Calculations on GeCl4 adsorbed on α-cristobalite SiO2(101) with 2.4 –OSi(CH3)3 and 2.4 –OH per nm² (0.61 intact molecules per nm²) with r2SCAN+rVV10 (remark: not checked against measurements; distant slab atoms move, so it may depend on the cell's size; one of several forms of this termination) yield an adsorption energy (negative if bound) of -0.39 eV.
With RPBE-D3//r2SCAN+rVV10, we obtain for AlMe2Cl adsorbed on bare Si(111), with adatoms and rest atoms (2×2) (0.65 intact molecules per nm²) (remark: the same calculation in r2SCAN+rVV10 missed its lab check; partly dissociated, with a bond stretched by over 18%; counts from the monomer, though the vapour can be largely dimers; at best metastable, as a reacted form is lower in r2SCAN+rVV10) an adsorption energy (negative if bound) of -1.31 eV.